Simulation summary

Calculations on Ag/GaP(110) with r2SCAN meta-GGA yield an interfacial energy of 1.00 J/m2.
Calculations on HfB2/β-Ga2O3(100) with r2SCAN meta-GGA yield an interfacial energy of -1.62 J/m2.
With r2SCAN meta-GGA, we obtain for TaIr/AlN(0001) an interfacial energy of 2.01 J/m2.
Calculations on YC2/Si(110) with r2SCAN meta-GGA yield an interfacial energy of 0.27 J/m2.
Calculations on NiSi/Si(001), with Sc segregation with r2SCAN meta-GGA yield an interfacial energy of 0.97 J/m2.
Calculations on RuSb/4H-SiC(0001) with r2SCAN meta-GGA yield an interfacial energy of 1.24 J/m2.
With r2SCAN meta-GGA, we obtain for HfSi2/Si(111), with W segregation an interfacial energy of 1.09 J/m2.
With r2SCAN meta-GGA, we obtain for ZrSi2 on InGaP2(110) an interfacial energy of 0.50 J/m2.
Calculations on VGe2/ZnO(000-1) with r2SCAN meta-GGA yield an interfacial energy of 1.45 J/m2.
With r2SCAN meta-GGA, we obtain for CoSi2/Si(110), with Er segregation an interfacial energy of 0.62 J/m2.
Calculations on OsO2/4H-SiC(000-1) with r2SCAN meta-GGA yield an interfacial energy of -3.20 J/m2.
Calculations on Pt/β-Ga2O3(100) with r2SCAN meta-GGA yield an interfacial energy of 2.19 J/m2.
Calculations on Ti5Ge3/SiGe(110) with r2SCAN meta-GGA yield an interfacial energy of 0.59 J/m2.
With r2SCAN meta-GGA, we obtain for TiSi/Si(001), with W segregation an interfacial energy of 1.42 J/m2.
Calculations on NbSn2/GaN(000-1) with r2SCAN meta-GGA yield an interfacial energy of 1.38 J/m2.
With r2SCAN meta-GGA, we obtain for Zr3Cu4Si2/4H-SiC(000-1) an interfacial energy of 1.01 J/m2.
Calculations on ErSi/Si(001), with Ba segregation with r2SCAN meta-GGA yield an interfacial energy of 0.76 J/m2.
Calculations on Co2Si/AlAs(001) with r2SCAN meta-GGA yield an interfacial energy of 1.57 J/m2.
With r2SCAN meta-GGA, we obtain for TiSi/Ge(001) an interfacial energy of 1.02 J/m2.
Calculations on V2C/diamond(001) with r2SCAN meta-GGA yield an interfacial energy of 4.18 J/m2.
With r2SCAN meta-GGA, we obtain for Ta2AlC on Ge(001) an interfacial energy of 0.95 J/m2.
With r2SCAN meta-GGA, we obtain for ErS on AlGaN2(10-10) an interfacial energy of 0.70 J/m2.
With r2SCAN meta-GGA, we obtain for W2B/O-terminated diamond(001) an interfacial energy of -1.38 J/m2.
With r2SCAN meta-GGA, we obtain for PdSb/Si(001) an interfacial energy of 0.60 J/m2.
Calculations on Ta2Si on Si(001), with segregated Pd with r2SCAN meta-GGA yield an interfacial energy of 1.15 J/m2.
With r2SCAN meta-GGA, we obtain for Er on SiGe(001) an interfacial energy of -3.00 J/m2.
With r2SCAN meta-GGA, we obtain for ZrGa/BeTe(001) an interfacial energy of 0.09 J/m2.
Calculations on YRh2/Si(001) with r2SCAN meta-GGA yield an interfacial energy of -0.56 J/m2.
With r2SCAN meta-GGA, we obtain for La3In on Ga2AsSb(110) an interfacial energy of -2.04 J/m2.
With r2SCAN meta-GGA, we obtain for Sc5Si3/Si(001), with C segregation an interfacial energy of 0.69 J/m2.
With r2SCAN meta-GGA, we obtain for HfN/4H-SiC(0001) an interfacial energy of 0.67 J/m2.
Calculations on C49-TiSi2/InAlAs2(110) with r2SCAN meta-GGA yield an interfacial energy of 0.55 J/m2.